DFT results

* Ge2N2O (Cmc21), +2.4% uniaxial strain along [001], other dimensions held: DFT-PBE average nearest-neighbor distance ⟨dNN⟩ 1.812 Å, minimum distance from Ge to its nearest neighbors 1.782 Å, maximum first-shell Ge–neighbour separation r_max 1.858 Å
* Sn₄S₅Se₃ (Cm), using the Mo₄S₅Se₃ cell parameters: PBE+D3(BJ) average nearest-neighbor distance ⟨dNN⟩ 2.362 Å, average of the 6 shortest interatomic distances from the Sn site 2.789 Å
* SrPbZr₂O₆ (Pmm2): DFT (LDA) (remark: doubtful) average nearest-neighbor distance ⟨dNN⟩ 2.131 Å
* PSN (Amm2), under uniaxial strain of +1.5% in the [100] direction, other dimensions fixed: DFT-PBEsol average nearest-neighbor distance ⟨dNN⟩ 2.034 Å, minimum distance from Nb to its nearest neighbors 1.863 Å, maximum first-shell Nb–neighbour separation r_max 1.970 Å